Within rev-vdW-DF2, the sublimation 1/2 Al2(C5H10N)2H4(s) → AlC5H12N(g) (C5H10N has SMILES C1CC[N-]CC1) (molecular crystal, space group P21/c, 2 formula units per primitive cell) (remark: this method missed its lab check on differences between like compounds; probably too high, as the crystal has no thermal expansion or disorder; a very soft mode may overstate the entropy and pressure) is found to have an entropy change on sublimation at 298 K and 1 bar of 206 J/(mol K). the sublimation of solid Os3(CO)12 to gaseous Os3(CO)12 (molecular crystal, space group P21/c, 4 formula units per primitive cell) was studied in rev-vdW-DF2 (remark: this method missed its lab check on differences between like compounds; probably too high, as the crystal has no thermal expansion or disorder), where its entropy change on sublimation at 298 K and 1 bar equals 263 J/(mol K). Within rev-vdW-DF2, the sublimation of solid Ir4F20 to gaseous Ir4F20 (molecular crystal, space group P21/c, 2 formula units per primitive cell, hypothetical packing copied from the Rh analogue) (remark: this method missed its lab check on differences between like compounds; probably too high, as the crystal has no thermal expansion or disorder; the crystal's vibrations may need more k-points) is found to have an entropy change on sublimation at 298 K and 1 bar of 259 J/(mol K). Within rev-vdW-DF2, the sublimation of solid Al2Br6 to gaseous Al2Br6 (molecular crystal, space group P21/c, 2 formula units per primitive cell) (remark: this method missed its lab check on differences between like compounds; probably too high, as the crystal has no thermal expansion or disorder; a very soft mode may overstate the entropy and pressure) is found to have an entropy change on sublimation at 298 K and 1 bar of 200 J/(mol K). the Cu(acac)2 crystal (molecular crystal, space group P21/c, 2 formula units per primitive cell) was studied in rev-vdW-DF2 (remark: this method missed its lab check on differences between like compounds; probably too high, as the crystal has no thermal expansion or disorder; a very soft mode may overstate the entropy and pressure), where its entropy change on sublimation at 298 K and 1 bar equals 239 J/(mol K). the sublimation Al3(NMe2)3H6(s) → Al3(NMe2)3H6(g) (molecular crystal, space group P21/c, 4 formula units per primitive cell) was studied in rev-vdW-DF2 (remark: this method missed its lab check on differences between like compounds; probably too high, as the crystal has no thermal expansion or disorder), where its entropy change on sublimation at 298 K and 1 bar equals 189 J/(mol K). Within rev-vdW-DF2, solid Zr(C13H14)Br2 (C13H14 has SMILES CC(C)(c1ccc[cH-]1)c1ccc[cH-]1) (molecular crystal, space group P21/m, 2 formula units per primitive cell) (remark: this method missed its lab check on differences between like compounds; probably too high, as the crystal has no thermal expansion or disorder) is found to have an entropy change on sublimation at 298 K and 1 bar of 200 J/(mol K). solid Ni(C4H11NO)(acac)2 (C4H11NO has SMILES CN(C)CCO) (molecular crystal, space group P-1, 2 formula units per primitive cell) was studied in rev-vdW-DF2 (remark: this method missed its lab check on differences between like compounds; probably too high, as the crystal has no thermal expansion or disorder), where its entropy change on sublimation at 298 K and 1 bar equals 277 J/(mol K). Fe2(CO)6(S2) (solid) (molecular crystal, space group P-1, 2 formula units per primitive cell) was studied in rev-vdW-DF2 (remark: this method missed its lab check on differences between like compounds; probably too high, as the crystal has no thermal expansion or disorder), where its entropy change on sublimation at 298 K and 1 bar equals 214 J/(mol K). Within rev-vdW-DF2, solid Hf(NO3)4 (molecular crystal, space group P21/c, 4 formula units per primitive cell, hypothetical packing copied from the Ti analogue) (remark: this method missed its lab check on differences between like compounds; probably too high, as the crystal has no thermal expansion or disorder) is found to have an entropy change on sublimation at 298 K and 1 bar of 210 J/(mol K). solid Os(C7H8)(C6H8) (C7H8 has SMILES Cc1ccccc1, C6H8 has SMILES C1=CCCC=C1) (molecular crystal, space group P-1, 2 formula units per primitive cell, hypothetical packing copied from the Ru analogue) was studied in rev-vdW-DF2 (remark: this method missed its lab check on differences between like compounds; probably too high, as the crystal has no thermal expansion or disorder), where its entropy change on sublimation at 298 K and 1 bar equals 218 J/(mol K). the sublimation Ga2(C8H15N2)2(Et)4(s) → Ga2(C8H15N2)2(Et)4(g) (C8H15N2 has SMILES CCC(C)N=C1CCC[N-]1) (molecular crystal, space group P21/c, 2 formula units per primitive cell, hypothetical packing copied from the Al analogue) was studied in rev-vdW-DF2 (remark: this method missed its lab check on differences between like compounds; probably too high, as the crystal has no thermal expansion or disorder), where its entropy change on sublimation at 298 K and 1 bar equals 254 J/(mol K). Within rev-vdW-DF2, solid C4H9F3Si (SMILES C[Si](C)(C)C(F)(F)F) (molecular crystal, space group P21/m, 2 formula units per primitive cell) (remark: this method missed its lab check on differences between like compounds; probably too high, as the crystal has no thermal expansion or disorder) is found to have an entropy change on sublimation at 298 K and 1 bar of 171 J/(mol K). the sublimation of solid Nb2I10 to gaseous Nb2I10 (molecular crystal, space group P-1, 1 formula unit per primitive cell) was studied in rev-vdW-DF2 (remark: this method missed its lab check on differences between like compounds; probably too high, as the crystal has no thermal expansion or disorder; the crystal's vibrations may need more k-points), where its entropy change on sublimation at 298 K and 1 bar equals 230 J/(mol K). Within rev-vdW-DF2, solid In(C7H14NOS)3 (C7H14NOS has SMILES CC(C)N(C(=O)[S-])C(C)C) (molecular crystal, space group P-1, 2 formula units per primitive cell) (remark: this method missed its lab check on differences between like compounds; probably too high, as the crystal has no thermal expansion or disorder; a very soft mode may overstate the entropy and pressure) is found to have an entropy change on sublimation at 298 K and 1 bar of 317 J/(mol K). the sublimation Ga2(mmp)2(Me)4(s) → Ga2(mmp)2(Me)4(g) (molecular crystal, space group P21/c, 2 formula units per primitive cell, hypothetical packing copied from the In analogue) was studied in rev-vdW-DF2 (remark: this method missed its lab check on differences between like compounds; probably too high, as the crystal has no thermal expansion or disorder), where its entropy change on sublimation at 298 K and 1 bar equals 244 J/(mol K).